DFT results

With MACE-MPA-0 (machine-learned potential), we obtain for K₄Na₄O₂ICl₃ [Amm2] a ΔEf of -1.51 eV per atom.
Calculations on Ga₂AlPAs₂ [I4̄m2] with r2SCAN (remark: doubtful: it includes the strain energy of another functional's geometry) yield a ΔEf of -0.52 eV per atom.
With PBEsol, we obtain for TaNbC [P3m1] a ΔEf of -0.61 eV per atom.
Calculations on MnFePtCo [P4mm] with MACE-MPA-0 (machine-learned potential) (remark: doubtful: it relaxed to a cell whose proportions differ from the given one's by over 8%) yield a ΔEf of -0.12 eV per atom.